Simulation summary

FrAgThS3 (Cmcm, #63) by r2SCAN+rVV10 → heat of formation -1.64 eV atom⁻¹
Sr3Ir2Zn4 (C2/m, #12) by r2SCAN meta-GGA → heat of formation -0.29 eV atom⁻¹
Cu2AlTe3 (Cc, #9) by r2SCAN+rVV10 → heat of formation -0.28 eV atom⁻¹
C8H12O4S (P2_1, #4) by r2SCAN+rVV10 → heat of formation -0.37 eV atom⁻¹